InMe2(OiPr) adsorbed on bare Cu(111), adsorbed as the whole molecule, 0.67 per square nanometre by r²SCAN+rVV10 (remark: at best metastable, as a reacted form is lower in r2SCAN+rVV10) → shortest interfacial In-Cu bond, adsorbate In to substrate Cu 2.66 Å, shortest interfacial O-Cu bond, adsorbate O to substrate Cu 2.05 Å, maximum adsorption-induced In–O bond length change 0.334 Å, maximum adsorption-induced In–C bond length change 0.036 Å, maximum adsorption-induced C–O bond length change 0.030 Å